HSE06 predicts that the (311) surface of cubic CaF2 (Fm-3m) (film 6.5 angstroms in thickness) has an E_vac − E_VBM of 9.61 eV. Measurements on CaF2 (Fm-3m) find an ionisation energy of 11.96 eV (printed as work function, Fermi energy plus half the gap).
r²SCAN-L gives orthorhombic Ti2As (Pnma) a near-Fermi-level density of states (DOS, window half-width ≈ 0.4 eV) of 0.836 states/eV per atom.
r²SCAN-L gives an antimony substitutional on copper (Sb_Cu) in cubic TiCu2Al (Fm-3m) (on 1 of 16 sublattice sites) (remark: doubtful: it includes the strain energy of another functional's geometry) an energy of substitution of 2.24 eV.
PBEsol gives the (11-20) surface of Co4NiAl3 (R3m) (5.2 Å film) a workfunction of 4.37 eV.
rVV10 gives a chlorine substitutional on sulfur (Cl_S) (next to 3 Nb) in trigonal NbPtS4 (P-3m1) (on 1 of 16 sublattice sites) an energy of substitution of -0.75 eV.
MACE-MPA-0 (machine-learned potential) gives neutral antisite cobalt on the silicon sublattice (Co_Si) (site 3 of 5) in monoclinic CoNi4Si10 (C2/m) (supercell size: 45 atoms, reference: pure elements) an energy of formation of -0.07 eV.
BEEF-vdW gives V substituting for Hf (site 5 of 5) in Hf5Se7Te3 (P3m1) (1 in 15) a near-Fermi-level density of states (DOS, window half-width ≈ 0.4 eV) of 0.248 states/eV per atom, a spin polarisation near the Fermi level of 25.22 %, a net magnetic moment of the simulation cell (spin only) of 1.577 μB and a maximum atom-resolved spin moment of 1.741 μB.
HISS gives the (100) surface of tetragonal Fr2PtH2 (I4/mmm) (film 8.8 angstroms in thickness) a calculated band gap of 1.11 eV.
r2SCAN gives orthorhombic Y6Bi2SbO6 (Fmmm) a ΔEf of -3.00 eV per atom.
SevenNet-l3i5 (machine-learned potential) gives monoclinic WMoNbC3 (Pm) a volume per atom of 10.7 Å³/atom.
r²SCAN+D3(BJ) gives a carbon substitutional on nitrogen (C_N) (site 1 of 9) in triclinic BiN9 (P-1) (on 1 of 36 sublattice sites) a lattice parameter a of 6.460 Å, a lattice parameter b of 6.823 Å, a c of 6.865 Å, an average nearest-neighbor distance at the doped site of 1.247 Å and a volume change per atom of 1.364 %.
HSE06 gives monoclinic Sc6Bi3Te2S (C2/m) a ΔEf of -1.15 eV per atom.